RbSrCl₃ (Pnma) by r2SCAN -> density 2.77 g/cm³, energy relative to competing phases 15 meV per atom, atomization energy per atom 3.88 eV per atom
Ta4Pt5Ge5 (I-4) by r2SCAN -> calculated E$_{g}$ 1.28 eV
LiSn4Se8 (C2/m), (001) surface by r2SCAN -> vacuum work function 4.34 eV
V2OF8 (C2/c) by r2SCAN+U+rVV10 -> shear modulus 18 GPa, Young's modulus of elasticity 44 GPa
RbKNaBiTe$_{3}$ (P2$_{1}$3, No. 198) by r2SCAN+rVV10 -> magnetization M 0.00 μB/atom
Be$_{9}$Sc$_{2}$N$_{8}$ (P6$_{3}$/mmc, No. 194) by HSE06 -> calculated E$_{g}$ 2.42 eV
(201) CoPt surface (C2/m, No. 12) by r2SCAN -> vacuum work function 5.02 eV
B$_{4}$ON$_{3}$F (Pnma, No. 62) by r2SCAN+rVV10 (remark: no self-trapped carrier was found) -> STH binding energy 0.00 eV
Nb2S5 (P321), (11-21) surface by r2SCAN+D4 (remark: perhaps lowered by a distortion) -> surface energy σ 0.05 J/m²
(10-11) Ba$_{2}$CaH$_{6}$ surface (P-3m1, No. 164) by r2SCAN+rVV10 -> surface energy σ 0.52 J/m²
GdAl$_{23}$ZrSi$_{5}$O$_{48}$ (Pm, No. 6) by r2SCAN -> formation enthalpy -3.20 eV per atom
CsAgI$_{2}$ (Cmcm, No. 63) by r2SCAN+rVV10 -> atomic volume 40.8 Å3/atom
MoB2S4 (R3), (0001) surface by r2SCAN+rVV10 -> surface energy σ 0.14 J/m²
CaLaAgHgO$_{4}$ (P2/m, No. 10) by HSE06 -> calculated smallest direct gap 3.77 eV, calculated E$_{g}$ (with SOC) 3.56 eV
Nb$_{4}$Al (Fmmm, No. 69) by r2SCAN -> formation enthalpy -0.12 eV per atom
Y$_{2}$CoOs$_{3}$Si$_{4}$ (P4$_{2}$/nnm, No. 134) by r2SCAN -> formation enthalpy -0.78 eV per atom
PbMg3Mo6O16 (R-3m) by r2SCAN -> atomic volume 12.5 Å3/atom
Sc$_{3}$As (Pnma, No. 62) by r2SCAN -> shear modulus 47 GPa, Young's modulus of elasticity 117 GPa
BaNiP2O7 (P21/c) by r2SCAN+U -> density 4.16 g/cm³, energy relative to competing phases 11 meV per atom
U2CuAu3 (Fmmm) by r2SCAN -> formation enthalpy -0.37 eV per atom
Cs$_{3}$BS$_{3}$ (P2$_{1}$/c, No. 14) by HSE06 -> calculated smallest direct gap 3.54 eV, calculated E$_{g}$ (with SOC) 3.53 eV
NiAl$_{2}$GeO$_{6}$ (R3, No. 146) by r2SCAN+U -> calculated E$_{g}$ (with SOC) 4.18 eV
Bi2O3 (P-421c) by HSEsol -> magnetization M 0.00 μB/atom
(010) SnTe$_{3}$ surface (P2$_{1}$, No. 4) by r2SCAN -> surface energy σ 0.17 J/m²